First-principles data

Compound  Space group  Theory  Remark  Enthalpy of formation [eV atom⁻¹]  observed
lanthanum manganese titanium germanide (LaMnTiGe2)  I-4m2  MACE-MPA-0 (machine-learned potential)  -  -0.62  -
BaCa6  R-3  PBEsol  -  0.02  -
barium iron rhodium phosphide (BaFeRhP2)  I-4m2  SevenNet-0 (machine-learned potential)  -  -0.92  -
nickel gallium arsenide (Ni7GaAs2)  I4/mmm  HSE06  doubtful: it includes the strain energy of another functional's geometry  -0.29  -
strontium peroxide  Pnma  AM05  doubtful: it includes the strain energy of another functional's geometry  -1.86  SrO2 (I4/mmm): formation enthalpy -156.4 kcal/mol (single crystal, 298 K)
PdPt3Si4  Pm  MACE-MPA-0 (machine-learned potential)  -  -0.66  -
Sc8P2TeSeS4  C2/m  PBEsol  -  -1.71  -
MgSc3Ni2  P4/mmm  r2SCAN  -  -0.35  -
intermetallic LaRh2Zn5  Immm  PET-MAD-S 1.6 (machine-learned potential)  -  -0.45  -
HfFe4Ge6  I-42m  HSE06  doubtful: it includes the strain energy of another functional's geometry  0.24  -
cesium rhenium chloride (CsReCl6)  R-3  PET-OMat-S (machine-learned potential)  -  -1.21  -
lutetium copper arsenide (LuCuAs2)  P4/nmm  mBEEF  doubtful: it includes the strain energy of another functional's geometry  -0.82  -
intermetallic SrCa3MgIn3  R3m  r2SCAN  -  -0.46  -
CoTeBr  C2/m  LDA  doubtful: it includes the strain energy of another functional's geometry  -0.44  -
Ga4BAs3Sb2  R3m  r2SCAN  -  -0.18  -
Hf2SiAsTe2  P-4m2  LDA  -  -0.80  -
Pt3Ta2S2Se8  C2/m  PET-MAD-S 1.6 (machine-learned potential)  doubtful: it includes the strain energy of another functional's geometry  -0.61  -
intermetallic Cu2Pd5  C2/m  MACE-MPA-0 (machine-learned potential)  -  -0.06  -
Cu2SiS3  Fdd2  r²SCAN+D3(BJ)-ATM  doubtful: it includes the strain energy of another functional's geometry  -0.60  -
Ti2VSi2Ge  Cmmm  PBEsol  -  -0.50  -
Ni3CoW3NbGe4  Pm  r²SCAN+rVV10  -  -0.13  -
chromium manganese iridium silicide (CrMnIrSi)  F-43m  PBEsol  doubtful  -0.39  -
Bi2Ga2Ni4Ti3Hf  C2  HSE06  -  -0.51  -
potassium lithium antimonide (KLi2Sb)  Pmmn  PBEsol  -  -0.57  -